Computed values

Crystal & Symmetry & Functional & Electronic band gap at the r2SCAN level without SOC [eV] & observed \\
\hline
PaS2Cl & Cmcm & r²SCAN & 0.42 & - \\
(H3O)(HF)3F & P-1 & r²SCAN & 8.29 & - \\
C10H12ClNO2 & P-1 & r²SCAN & 3.34 & - \\
CaTa2O6 & Fm-3m & r²SCAN & 2.63 & CaTa2O6 (phase not stated): band gap 4.0 eV \\
Ba6ThO8 & Fm-3m & r²SCAN & 3.13 & - \\
SiTe2 & P21/c & r²SCAN & 1.04 & - \\
Ba6Ge2NH & P21/c & r²SCAN & 0.71 & - \\
Sn(SO4)2·2H2O & P21/c & r²SCAN & 4.57 & - \\
LaCdAsO & P4/nmm & r²SCAN & 1.59 & - \\
BaB4O6F2 & P21/c & r²SCAN & 7.34 & - \\
Ba2AuScO6 & Fm-3m & r²SCAN & 1.73 & - \\
MgP4 & P21/c & r²SCAN & 0.77 & - \\
Li2S2O6·2H2O & Pnma & r²SCAN & 6.32 & - \\
C16H8BrClF3NO & P-1 & r²SCAN & 2.44 & - \\
Ba3Th2ZrAs6 & C2/m & r²SCAN & 0.21 & - \\
Ca(O2)Br & C2/m & r²SCAN & 0.66 & - \\